Simulation summary

At the r2SCAN+rVV10 with HSE06 band edges level, interstitial Na (Na$_\text{i}$) in ordered Mg$_{0.75}$Cd$_{0.25}$Te (P$\bar{4}$3m) (ordered alloy, under the most favorable growth conditions for the defect, Δμ_Na = -1.2 eV relative to the elemental phase) (remark: a lower state may be missing; not checked against measurements) shows a formation energy at the VBM for charge state +1 of -0.87 eV and a defect formation enthalpy with the Fermi energy at midgap of 0.50 eV. According to HSE06 on r2SCAN+rVV10 geometries, wurtzite ZnO with 4.17% Li and 4.17% Al on the cation sublattice (stress-free, single Zn$_{44}$Li$_{2}$Al$_{2}$O$_{48}$ special quasirandom structure, lowest-barrier path found without constraints for polarization reversal in 48 formula units) (remark: not checked against measurements) has a polarization switching barrier of 49.5 meV per formula unit. At the r2SCAN ΔSCF on r2SCAN+rVV10 geometries level, an N atom (in C2H7NSSb; bonded to 2 C and Sb; accepting an H bond from O) of the adsorbed product of the step O-Sb(NMe2)2* + H2S → O-Sb(NMe2)(SH)* + HNMe2 (earlier: Sb(NMe2)3 binds at O-H and loses NMe2 as HNMe2) on SiO$_{2}$(101) (α-cristobalite, single SiOH: 4.9 nm⁻²) (coverage = 0.61/nm2) (remark: not checked against measurements; the product may have lower forms) shows an initial-state part of the N 1s shift (relative to N bonded to 2 C and Sb in gaseous Sb(NMe2)3) of 1.54 eV. According to HSE06-D3(BJ)//r2SCAN+rVV10, the reaction C2H5* + H* → C2H6(g) (recombinative desorption) at two neighbouring top atoms (N-C2H5 and N-H) on H-terminated InN(000$\bar{1}$) apart from the reaction site (three-quarters of the surface atoms H-terminated, A = 1.30 nm² per cell) (remark: r2SCAN+rVV10 missed its lab check on barriers; a spin crossing wasn't calculated) has a max(E$_{j}$ − E$_{i}$) over all states i and later states j of the reaction path, including the desorbed state of 4.09 eV. According to DFT-PBEsol, the band of the bend of OH bonded to two Al (the highest in wavenumber of 3 such; one mode per cell) at the reacting site after the step O-H* + O-MoF5* → (O)2MoF4* + HF (earlier: MoF6 binds at O-H and loses F as HF) on hydroxylated α-Al$_{2}$O$_{3}$(0001) slab bearing 15.3 bridging OH per square nanometer of surface (simulation cell of 1.4 nm²) (remark: not checked against measurements; the product may have lower forms; rough, from few k-points) has a sum of the two in-plane components of the infrared intensity per cell of 51 km/mol. According to r2SCAN+rVV10 on rev-vdW-DF2 geometries, an ordered monolayer of the phosphonic acid C6H7O3P (R-PO(OH)2 → RPO3* + H2, R = phenyl) on unmodified gold (111) (packing density 3.92 molecules/nm², 2 per supercell) (remark: this kind of calculation missed its lab check; such changes were mostly too negative; without the herringbone reconstruction) has a change in work function after coating (Δφ) of 0.05 eV. According to HSE06 on r2SCAN geometries, an O vacancy holding one H (charge 0; as H on metal; the missing O was bonded to 1 In and 2 Zn; nearest metals Zn at 1.6 Å, In at 2.1 Å, Zn at 2.3 Å, In at 2.9 Å and Zn at 3.4 Å) in amorphous InZnO_x (In/Zn = 1/1) (remark: not checked against measurements; a learned potential made the glass; this form is never the stable one in HSE06) has a standard deviation of the complete electron paramagnetic resonance line shape from hyperfine coupling to indium, gallium and hydrogen nuclei of 301.8 mT, an rms EPR linewidth ΔB$_{rms}$ (whole pattern, In, Ga and H hyperfine structure, top-contributing nucleus left out) of 22.2 mT and a spin PR (fraction of the ~160-atom supercell) of 0.045. According to DFT-r2SCAN, an O atom (neighbours Ga at 1.91 Å (which has 4 O), Zn at 1.96 Å (4 O), Zn at 1.98 Å (3 O), Zn at 1.98 Å (3 O); 2.64 Å from the defect) at an O vacancy holding one H (charge +1; as H on metal; the missing O was bonded to 5 Zn; nearest metals Zn at 2.1 Å, Zn at 2.1 Å, Zn at 2.4 Å, Zn at 2.4 Å and Zn at 2.8 Å) in amorphous GaZnO_x (Ga/Zn = 1/5) (remark: such values missed their lab check; a learned potential made the glass; the sign means little, as η is near 1) has a ¹⁷O quadrupolar coupling constant C_Q of -2.54 MHz and a η (EFG) of 0.91. According to optB88-vdW//rev-vdW-DF2, Si$_{3}$H$_{8}$ adsorbed on the Si-terminated NiSi$_{2}$(111) surface pre-covered by 8.7 Cl nm⁻² (A = 1.15 nm²) (remark: the same calculation in rev-vdW-DF2 missed its lab check on clean surfaces; the surface itself rearranges) has an adsorbate binding energy (negative = attractive) of -0.52 eV and a weakening of adsorption relative to the clean surface (positive if weaker) of 0.12 eV. According to r2SCAN+rVV10, a gain peak (mostly the umbrella of CH3 bonded to Ga) in the infrared difference spectrum (after less before, reacting groups only, field normal to the surface, 20 cm-1 line width) of the step AlMe2* → AlMe* + Me* (earlier: AlMe3 monomer dissociates at its bond to Me) on bare amorphous InGaZnO$_{4}$ (simulation cell of 1.2 nm²) (remark: not checked against measurements; one small patch, and a learned potential made the glass; the product may have lower forms) has a ΔI$_{IR}$ gained per cell (equal-height single line) of 5.0 km/mol. At the DFT-PBEsol level, the band of the Ge-H stretch of GeH bonded to three Si (2 modes per cell) at the reacting site before the step H* + H* → H2(g) (at two neighbouring top atoms (Ge-H and Ge-H)) on Si(111) with a chemisorbed hydrogen overlayer (simulation cell of 1.2 nm²) shows a harmonic vibrational frequency (intensity-weighted average) of 2006 1/cm. According to r2SCAN+rVV10, a surface Si atom (bonded to 3 Co and 2 Si, and to In of the adsorbate; level with the adsorbate-free surface's top heavy atom; one of 2 alike) beside reacted InMe3 (split into CH3In (on Co and Si), CH3 (on Co and Si) and CH3 (on Si)) on adsorbate-free CoSi$_{2}$(111) cut to expose an intact Si-Co-Si sandwich layer (coverage = 0.91/nm2) (remark: other products may be lower) has a distance from Si to its nearest bonded Co neighbour of 2.20 angstrom, a maximum bond distance r$_{max}$(Si–Co) of 2.27 angstrom, a smallest bond length d(Si–Si) of 2.52 angstrom, a longest Si–Si bond length of 2.55 angstrom and a Si(surface)-In(adsorbate) bond distance of 2.71 angstrom. According to DFT-r2SCAN, Y in place of Hf at the ($\bar{1}$11) twin boundary in m-HfO$_{2}$ (substitutional on Hf, 0.8 Å off the boundary plane, supercell charge -1, area per solute 1.32 nm²) (remark: not checked against measurements; no finite-size charge correction; the two grains differ in potential) has a solute binding energy relative to a substitutional site in bulk HfO$_{2}$, negative if bound of -0.39 eV. According to r2SCAN with semicore states, an O atom (bonded to 1 In and 2 Ga at 1.79 to 2.12 Å) in amorphous In-Ga oxide (In:Ga = 1:5) (defect-free, quenched sample 4) (remark: such values missed their lab check; a learned potential made the glass) has a ¹⁷O quadrupolar coupling constant C_Q of 5.29 MHz. According to DFT-PBEsol, the band of the Mo-O stretch of O bonded to Cu and Mo (one mode per cell) at the reacting site after the step MoO2Cl2 → MoO2Cl* + Cl* on bare Cu(100) (1.0 nm² cell) (remark: such values missed their lab check in r2SCAN+rVV10; the product may have lower forms) has a wave number (harmonic) of 844 1/cm. According to rev-vdW-DF2, the reaction RhCl(CO)2* → RhCl(CO)* + CO* on Si-terminated MnP-type RhSi(011) (axes b < a < c) precovered with 7.6 Cl per nm² (A = 1.58 nm²) (remark: this method missed its lab check on clean surfaces' barriers; the layer rearranges into a higher form than its reference, and a lower one may exist; an adsorbed state may be short-lived) has an activation energy (E$_{a}$) relative to the adsorbed reactant state of 0.63 eV.